With Boltzmann equation in r²SCAN+rVV10, we obtain for Mn3NaCl8 in C2/m, no. 12 (remark: without scattering by electrons or spins) a ratio of the best direction's lattice thermal conductivity to the worst's at 300 K by the Boltzmann equation in r2SCAN of 3.54, a lattice thermal conductivity in its worst direction at 300 K by the Boltzmann equation in r2SCAN of 0.63 W/(m K) and a mean lattice thermal conductivity at 300 K by the Boltzmann equation in r2SCAN of 1.45 W/(m K).
With TASK, we obtain for Al2Zn3Se6 in C2, no. 5 a computed excess of the least direct gap over the band gap in TASK of 0.00 eV.
Calculations on LaNi4Rh in Cmmm with r2SCAN yield a resistivity times mean free path of 13.0 10⁻¹⁶ Ω m², a resistivity times mean free path, along the best axis of 11.6 10⁻¹⁶ Ω m², a resistivity times mean free path, along the worst axis of 13.9 10⁻¹⁶ Ω m² and a spin polarisation of the current, negative for the minority spin of -6 %.
Calculations on DyNiIn in P-62m (element: Ni) with r²SCAN, harmonic yield a lowest optical phonon at Γ (negative if imaginary) by r2SCAN of 75 cm⁻¹, a highest phonon at Γ without the LO shift by r2SCAN of 200 cm⁻¹, a lowest phonon among the waves that double the cell (negative if imaginary) by r2SCAN of 45 cm⁻¹, a most imaginary phonon (negative, or 0 if there is none) by r2SCAN of 0 cm⁻¹, a top of the phonon spectrum by r2SCAN of 214 cm⁻¹ and a mean phonon frequency by r2SCAN of 117 cm⁻¹.
Calculations on ordered CdSe0.2S0.8 in R3m, no. 160 with r²SCAN's bands fitted to HSE06's (with spin-orbit coupling) yield a band gap of the bands used, in HSE06 with spin-orbit coupling of 1.60 eV.
With r2SCAN, we obtain for BiMg2O6P(301) in Pnma, no. 62 a surface energy of 0.91 J/m².
Calculations on Hf2ReMn3 in P63/mmc with r2SCAN yield a magnetic moment of 0.00 μB per atom.
Calculations on Li2Ga2SiS6 in Fdd2 with r²SCAN+rVV10 yield a computed least direct gap of 3.62 eV.
Calculations on ordered Mg0.2Zn0.8Te in I-4, no. 82 (temperature: 600, bands: hse06, carriers: electrons, doping: 19) with strained cells' stresses (r²SCAN+rVV10) yield a longitudinal modulus, as AMSET was given it of 78 GPa.
With DD-RSH-CAM with spin-orbit coupling, we obtain for beta-Sr2SiO4 in P2_1/c, no. 14 a computed excess of the least direct gap over the band gap by DD-RSH-CAM of 0.04 eV.
Calculations on Ti2HfN4 in Cmcm, no. 63 (gap: HSE06, wavelength: 193, period: 100, width: 30, height: 150) with an index that was given by hand (remark: with an index that was given by hand) yield a wire-grid extinction ratio at 193 nm of 33.9 dB, a wire-grid transmittance at 193 nm of 27 %, a film's refractive index n at 193 nm of 2.22 and a film's extinction coefficient k at 193 nm of 1.46.
Calculations on PdSnF6 in R-3 with Boltzmann equation in r²SCAN (remark: without scattering by spins) yield a ratio of the lattice thermal conductivity in r2SCAN at 300 K in the best direction to that in the worst of 1.41, a lattice thermal conductivity in r2SCAN at 300 K in the worst direction of 4.77 W/(m K) and a mean lattice thermal conductivity at 300 K by the Boltzmann equation in r2SCAN of 5.42 W/(m K).